Crystal, Space group, System, Theory, Remark, Result
SnCl4 adsorbed on bare α-Al2O3(0001), -, "coverage 0.73 per nm², intact", r²SCAN+rVV10, "partly dissociated, with a bond stretched by over 18%; at best metastable, as a reacted form is lower in r2SCAN+rVV10", net Bader charge of the adsorbate -0.29 e; shift in the local vacuum level above the surface upon adsorption 1.10 eV
surface reaction H2(ads) + O(ads) → OH(ads) + H(ads) on Mo(110) bearing 8.0 preadsorbed O per nm², -, 1.12 nm² cell, harmonic transition-state theory on optB88-vdW//rev-vdW-DF2, "the same calculation in rev-vdW-DF2 missed its lab check on clean surfaces' barriers; the layer rearranges into a higher form than its reference, and a lower one may exist", "base-10 logarithm of the per-site forward rate constant in s⁻¹ at 200 °C and unit coverages 0.8; base-10 logarithm of the per-site forward rate constant in s⁻¹ at 300 °C and unit coverages 2.4; base-10 logarithm of the per-site forward rate constant in s⁻¹ at 400 °C and unit coverages 3.6; log10 of the site-normalized backward rate constant in s⁻¹ at unit coverages, 300 °C 4.4"
the reaction AlH3(N(CH3)3)* → AlH2(N(CH3)3)* + H* on Al/Sc-terminated Al3Sc(111) precovered with 16.4 Al per nm², -, 1.16 nm² cell, harmonic transition-state theory on optB88-vdW//rev-vdW-DF2, "the same calculation in rev-vdW-DF2 missed its lab check on clean surfaces' barriers; the barrier may be too high, as the path starts above the reactants' lowest state; the surface itself rearranges; may be too fast, as any rise to the separated fragments isn't counted", log10 of the reactive sticking probability at 300 °C 0.0
AlRh, "Pm-3m, #221", "C at a vacancy trap on the Al sublattice, C next to 1 Al and 4 Rh", r2SCAN, "rough, from a coarse k-mesh", trace of the relaxation volume tensor 0.8 Å3